cubic SrTiO3 (Pm-3m) containing 2.1×10²¹ cm⁻³ substitutional La on Sr sites (12.5% site fraction), periodic array of neutral dopants, at the undoped r2SCAN lattice, site symmetry m-3m
functional: r2SCAN
remark: not checked against measurements; forms that distort the whole host were lower
mean nearest-neighbor distance of La: 2.718 Å
displacement of La from the lattice site: 0.00 Å
mean nearest-neighbor distance of the replaced atom in the undoped host: 2.762 Å